{"formula": "Sc2Zn3Ga4", "sg": "Cmce", "xc": "DFT-r2SCAN", "real part of the dielectric function at 633 nm": -5.7, "imaginary part of the dielectric function at 633 nm": 27}
{"formula": "YThOsGa", "sg": "Amm2", "xc": "DFT-r2SCAN", "real part of the dielectric function at 633 nm": -0.58, "imaginary part of the dielectric function at 633 nm": 21}
{"formula": "YCuGa6", "sg": "P4/mmm", "xc": "DFT-r2SCAN", "real part of the dielectric function at 633 nm": -2.8, "imaginary part of the dielectric function at 633 nm": 27}
{"formula": "CaMg2Pd2As2", "sg": "R-3m", "xc": "DFT-r2SCAN", "real part of the dielectric function at 633 nm": 2.7, "imaginary part of the dielectric function at 633 nm": 11}